{"compound": "orthorhombic Zn4Sr3Si4", "space_group": "Immm", "method": "DFT (r2SCAN)", "absorption of a small sphere in water (400 to 700 nm) [μm²/μm³]": 11, "absorption of a small sphere in water (700 to 1350 nm) [μm²/μm³]": 7.1}
{"compound": "Pd5Au6", "space_group": "Cmmm", "method": "DFT (r2SCAN)", "absorption of a small sphere in water (400 to 700 nm) [μm²/μm³]": 20, "absorption of a small sphere in water (700 to 1350 nm) [μm²/μm³]": 5.2}
{"compound": "orthorhombic GaTa2Zr", "space_group": "Cmcm", "method": "DFT (r2SCAN)", "absorption of a small sphere in water (400 to 700 nm) [μm²/μm³]": 16, "absorption of a small sphere in water (700 to 1350 nm) [μm²/μm³]": 5.6}
{"compound": "orthorhombic Ni4TaHf", "space_group": "Imma", "method": "DFT (r2SCAN)", "absorption of a small sphere in water (400 to 700 nm) [μm²/μm³]": 7.0, "absorption of a small sphere in water (700 to 1350 nm) [μm²/μm³]": 6.6}